DFT results

4H-CdI<sub>2</sub> was studied in PBE+D3(BJ), where its electron effective mass equals 0.44 m0. Within DFT (PBE), PtCs<sub>2</sub>Cl<sub>3</sub>Br<sub>3</sub> in R3m is found to have an electron effective mass of 0.86 m0. SnGe2N4 in I-42d was studied in DFT (r2SCAN), where its electron effective mass equals 0.17 m0. PbCsI<sub>2</sub>Br perovskite in P4/mmm was studied in PBE+D3(BJ), where its electron effective mass equals 0.17 m0. MoW<sub>3</sub>S<sub>4</sub>Te<sub>2</sub>Se<sub>2</sub> in Pm was studied in DFT-LDA, where its electron effective mass equals 0.53 m0. Within DFT (PBEsol), an isolated sheet of Ge<sub>2</sub>SSe in Pmc2<sub>1</sub> (4 layers) is found to have an electron effective mass of 1.90 m0. Within revPBE+D3(BJ), Mg<sub>2</sub>SiGeO<sub>6</sub> in R3 (remark: doubtful: the cell isn't fully relaxed) is found to have an electron effective mass of 0.41 m0. Within r2SCAN+D3(BJ), an isolated sheet of Ga<sub>2</sub>SeS in P3m1 (4 layers) is found to have an electron effective mass of 0.43 m0.